PBEsol predicts that chalcopyrite GaAlAs2 (space group I-42d) has a structural energy difference relative to the P-4m2 form of -0.57 meV atom⁻¹. PET-OMat-S (machine-learned potential) gives monoclinic InGeSn4Te6 (space group C2/m) a cell volume per atom of 31.6 Å^3/atom. rVV10 gives TiSe2Cl2 (space group P-1) a directionally averaged hole effective mass (harmonic mean) of 1.517 m0, an isotropic shear modulus μ (Hill approximation) of 15.26 GPa, a polycrystalline Young's modulus (Hill) of 38.86 GPa and a Hill-averaged Poisson ratio of 0.273. PBEsol gives orthorhombic Fe3CoNi (space group Cmcm) a cell volume per atom of 10.9 Å^3/atom. PBEsol gives cubic CsRbV2N4 (space group F-43m) a formation enthalpy of -0.84 eV per atom. r²SCANh predicts that triclinic Na2YAgI5Br (space group P1) has a calculated band gap E_g of 4.07 eV. PBEsol predicts that monoclinic CaInO2Cl (space group C2/m) has a formation enthalpy of -2.16 eV per atom. PBEsol predicts that trigonal Zr2Nb2VN5 (space group P3m1) has a cell volume per atom of 10.7 Å^3/atom. r2SCAN predicts that CuAl2SbSe2 (space group I-4m2) has a calculated band gap E_g of 0.54 eV. r2SCAN predicts that Sc6TeO12 (space group R-3) has a cell volume per atom of 11.4 Å^3/atom. MACE-MPA-0 (machine-learned potential) predicts that Hg4STe3 (space group C2/m) has a lowest ω_opt(Γ) (< 0 if imaginary) of -63.80 cm^-1. r2SCAN gives orthorhombic Sr2Ta2O7 (space group Cmcm) (under an applied pressure of 10 GPa) a lowest ω_opt(Γ) (< 0 if imaginary) of -84.46 cm^-1, an average ε_∞ of 4.201 and a directionally averaged long-wavelength refractive index of 2.050.